DFT results

Calculations on dissolved Sb in ruthenium metal [P6$_{3}$/mmc, no. 194] with PBEsol on r2SCAN geometries (remark: the same calculation in r2SCAN missed its lab check on differences between solutes) yield an equilibrium vacancy-mechanism diffusion activation energy Q, measured from its lowest-energy site of 4.94 eV. With RPBE, we obtain for diffusion of the pair of substitutional Cu and a vacancy on Ni sites along the Σ3 (111)[1-10] symmetric tilt grain boundary in CsCl-type NiAl (remark: not checked against measurements; a lower path may exist) a migration barrier E$_{m}$, [1-10] direction of 2.20 eV, a migration barrier E$_{m}$, [11-2] direction of 2.20 eV, a migration barrier along the easiest direction, referenced to bulk of -0.21 eV and a migration barrier in the easiest direction minus the bulk's, plus the segregation energy of -0.59 eV. Calculations on the aqueous cleavage of the Si-Ge bond of SiH2(OH)-GeH3 (a cluster model of SiGe) by NH2O⁻ (3 further explicit waters, etchant at 1 mol/L, associative path) with LC-ωPBE-D3(BJ)/SMD//B3LYP-D4 (remark: this method missed its lab check; the change with temperature is unreliable; ωB97M-V's barriers for Ge and SiGe are far above those from measured etch rates) yield a log10(k$_{Eyring}$/s⁻¹) per bond at 80 °C with 1 mol/L etchant of 8.1. Calculations on an ordered monolayer of the thiol C11H24S (R-SH → RS* + H*, R = undecyl, H* on a surface anion) on bare TiO$_{2}$(110) in the rutile structure (packing density 5.23 molecules/nm², 2 per supercell) with rev-vdW-DF2 (remark: sensitive to the slab's thickness; not every molecule is bonded to the surface; protons moved, so the layer isn't quite the equation's product) yield a gauche defect count of the molecular tails of 0 per cell, an avg. no. of bonds to substrate of 0.5 per molecule and a S(molecule)–Ti(surface) bond length of 2.39 angstrom. With hybrid DFT (HSE06), we obtain for F on the O site adjacent to Sr on the La site in rhombohedral lanthanum aluminum oxide [R-3c, no. 167] (lowest-energy structure taken separately for each charge) (remark: rough, as the host's stress is far from linear; depends on the cell's size; not checked against measurements) a pressure coefficient of the (+1/0) transition level relative to the valence band maximum of -4 meV/GPa and a pressure dependence of the (+1/0) level depth below E$_{C}$, d(E$_{C}$ − E$_{T}$)/dP of -5 meV/GPa. Calculations on an O atom (bonded to 3 In and 1 Zn; 2.78 Å from the defect) at an O vacancy holding one H (charge +1; as H on metal; the missing O was bonded to 2 In and 2 Zn; nearest metals Zn at 2.0 Å, In at 2.2 Å, Zn at 2.3 Å, In at 2.4 Å and In at 2.8 Å) in a-In-Zn-O (cation ratio In:Zn = 1:5) with DFT (r2SCAN) (remark: such values missed their lab check; a learned potential made the glass) yield a ¹⁷O C_Q of -2.12 MHz and a quadrupole asymmetry parameter η of 0.50. With ωB97M-V/C-PCM//B3LYP-D4, we obtain for the aqueous cleavage of the Si-Ge bond of SiH2-Ge on an edge of a ten-atom cage cut from silicon and capped with H, as on a (100) face, with Si elsewhere (a cluster model of SiGe) by water (3 further explicit waters, in pure water, direct path with no adduct) (remark: this method missed its lab check) a Gibbs free energy of association of the separated reactants into the reactant complex at 25 °C of 29.6 kJ/mol, a Gibbs energy of the first transition state relative to the separated reactants (Si-O forms, Si-Ge breaks and 2 H transfers, 25 °C) of 111.5 kJ/mol, a G$_{rel}$ of the intermediate after bond scission and attachment of a new group to the center (25 °C, reference: separated reactants) of 99.6 kJ/mol, a TS2 free energy vs. free reactants (2 H transfers, 25 °C) of 109.1 kJ/mol and a Gibbs energy ΔG of the post-reactive complex relative to the reactants at infinite separation (25 °C) of -4.7 kJ/mol. Calculations on O_i near the interfaces of the Hf$_{0.5}$Zr$_{0.5}$O$_{2}$/SiO$_{2}$/Si(001) stack (1.5 Å into the amorphous SiO2 from interface 3, the second interface of SiO2 with Hf0.5Zr0.5O2, bonded to 1 O + 1 Si at charge 0, bonded to 2 Si at charge -2, Fermi level at the VBM of Si, against O2 molecules) with hybrid DFT (HSE06) (remark: one site in one model; not checked against measurements) yield a defect formation energy in charge state 0 of 1.01 eV.